DFT results

1. monoclinic hafnia, La–C complex (La_{Hf}–C_{O}), on the O site with 4 Hf neighbours at a mean 2.20 Å, net spin 1 μB at charge -2 and 0 μB at charge -3, in a metastable form at charge -3: DD-r2SCAN (remark: the pair isn't bound at some charges) transition level above valence band (-2/-3) 4.51 eV, transition level below conduction band (-2/-3) 2.07 eV
2. alpha-aluminum oxide (R-3c, No. 167), C substituting for O, net spin 1 μB at charge +1 and 2 μB at charge 0: HSE06 (remark: one charge is never the lowest (negative U)) transition level above valence band (+1/0) 2.81 eV, transition level below conduction band (+1/0) 5.30 eV